First-principles data

* HoErGeBr2 (P3m1): DFT-HSE06 (remark: 4f levels left out) calculated monolayer energy gap 0.53 eV
* CdVI4 (C2/m): DFT-HSE06 calculated monolayer energy gap 2.79 eV